We ran HSE06@PBE on a 2D sheet of WMoS4 and found that its electron affinity is 3.73 eV.
When a 2D sheet of Bi2SeTe2 is calculated with PBE, the electron affinity is 4.24 eV.
When a 2D sheet of NbWReS6 is calculated with LDA, the electron affinity is 4.71 eV.
When a 2D sheet of Ti4S4Te3Se is calculated with HSE06 (remark: doubtful: the k-points may have missed a band edge, or a crossing of bands), the electron affinity is 4.55 eV.
We ran r2SCAN on a 2D sheet of Mo3S4Se2 (remark: doubtful) and found that its electron affinity is 4.48 eV.
When a 2D sheet of BiSb3Se2Te4 (strained -0.5% along both in-plane axes) is calculated with PBE, the electron affinity is 4.39 eV.
We ran PBEsol on a 2D sheet of PtSe2 (fixed HfSe2 cell) and found that its electron affinity is 4.35 eV.
When a 2D sheet of HfS2 (fixed HfSe2 cell) is calculated with rVV10, the electron affinity is 5.07 eV.
When a sheet of Sb2Ge3O9 (+0.5% uniaxial strain in its plane, at right angles to a shortest lattice vector) is calculated with PBE0@PBE, the electron affinity is 1.42 eV.
We ran PBEsol on a 2D sheet of WMo2S4TeSe (remark: doubtful) and found that its electron affinity is 3.59 eV.
We ran r2SCAN+D3(BJ) on a sheet of Bi2Se3 and found that its electron affinity is 4.31 eV.
We ran HSE03 on a 2D sheet of WSSe (strained +2% along both in-plane axes) (remark: doubtful) and found that its electron affinity is 3.64 eV.
When a 2D sheet of InSb3Se6 is calculated with PBEsol+D3(BJ) (remark: doubtful), the electron affinity is 4.73 eV.
We ran PBEsol on a 2D sheet of CdI2 (strained +1.5% along both in-plane axes) and found that its electron affinity is 3.89 eV.
When a sheet of Ga4TeSeS2 is calculated with B3LYP+D3(BJ)-ATM (remark: doubtful), the electron affinity is 3.44 eV.
When a 2D sheet of In4Se3S (strained +1.6% along both in-plane axes) is calculated with r2SCAN (remark: doubtful), the electron affinity is 4.47 eV.